amorphous La64Si28Zr8 oxide by r2SCAN+rVV10 (remark: a learned potential made the glass) => density 5.442 g/cm³, Young's modulus 79.3 GPa, mean coordination of the cations 6.16, mean bond length 2.316 Å, formation energy -3.57 eV/atom
a-C:H (50 at.% H, ρ = 1.805 g/cm³) by r2SCAN+rVV10 (remark: a learned potential made the glass) => Young's modulus 117 GPa, mean coordination 3.52, mean bond length 1.487 Å, formation energy 0.0803 eV/atom, pressure 12 GPa
a-Al₂₈.₇Mg₁₄.₁O₅₇.₂ by r2SCAN+rVV10 (remark: a learned potential made the glass) => density 3.027 g/cm³, Young's modulus 140 GPa, mean coordination of the cations 4.57, mean bond length 1.878 Å, formation energy -3.14 eV/atom
a-Si₁₅.₄Ca₁₃.₅Al₁₀.₇O₆₀.₄ by r2SCAN meta-GGA (remark: a learned potential made the glass) => static dielectric constant 7.80
a-Si₀.₈₇₁C₀.₀₅₄N₀.₀₇₅:H (7 at.% H, ρ = 2.258 g/cm³) by r2SCAN meta-GGA (remark: a learned potential made the glass) => static dielectric constant 15.5
amorphous Hf57Zr33Al10 oxide by r2SCAN+rVV10 (remark: a learned potential made the glass) => density 7.642 g/cm³, Young's modulus 147 GPa, mean coordination of the cations 6.24, mean bond length 2.094 Å, formation energy -3.66 eV/atom
amorphous arsenic-tellurium-selenium (14 at.% As, 74 at.% Te and 12 at.% Se) by r2SCAN+rVV10 (remark: a learned potential made the glass) => density 5.419 g/cm³, Young's modulus 17.1 GPa, mean coordination 2.34, mean bond length 2.726 Å, formation energy 0.106 eV/atom
a-Ba₁₅.₄Zr₁₃.₁Si₁₀O₆₁.₅ by r2SCAN meta-GGA (remark: a learned potential made the glass) => static dielectric constant 14.1
amorphous Ge14As8Te78 by r2SCAN with HSE06's shift (remark: a learned potential made the glass) => refractive index at 1550 nm 4.467
amorphous Si89Ca11 oxynitride with 59% N by r2SCAN+rVV10 (remark: a learned potential made the glass) => density 2.855 g/cm³, Young's modulus 164 GPa, mean coordination of the cations 4.20, mean bond length 1.821 Å, formation energy -1.82 eV/atom
amorphous germanium-silicon-selenium (31 at.% Ge, 38 at.% Si and 31 at.% Se) by r2SCAN+rVV10 (remark: a learned potential made the glass) => density 3.966 g/cm³, Young's modulus 59.9 GPa, mean coordination 3.38, mean bond length 2.396 Å, formation energy -0.0375 eV/atom
a-Al₂₃.₄Ba₁₅.₅Mg₅.₃O₅₅.₈ by r2SCAN meta-GGA (remark: a learned potential made the glass) => static dielectric constant 11.1
a-Al₂₃.₅Hf₁₁.₂Ti₂.₆O₆₂.₈ by r2SCAN+rVV10 (remark: a learned potential made the glass) => density 5.440 g/cm³, Young's modulus 157 GPa, mean coordination of the cations 5.20, mean bond length 1.927 Å, formation energy -3.38 eV/atom
a-Zn₁₄.₂Si₁₂.₈P₉.₅O₆₃.₅ by r2SCAN+rVV10 (remark: a learned potential made the glass) => density 3.214 g/cm³, Young's modulus 62.5 GPa, mean coordination of the cations 4.09, mean bond length 1.749 Å, formation energy -2.41 eV/atom
a-Si₁₇.₅Al₁₃.₅Zr₅.₅O₅₇.₈N₅.₇ by r2SCAN with HSE06's shift (remark: a learned potential made the glass) => computed Tauc gap 4.95 eV, refractive index at 633 nm 1.703
amorphous Si65Mg28B7 oxide by r2SCAN meta-GGA (remark: a learned potential made the glass) => static dielectric constant 5.30